Simulation summary

[HSE06] scandium gallium aluminum nitride (ScGa2AlN4) [Cmmm], neutral Sc vacancy, vs. pure elements, 32 atoms/cell (remark: doubtful: it includes the strain energy of another functional's geometry): defect formation energy = 10.35 eV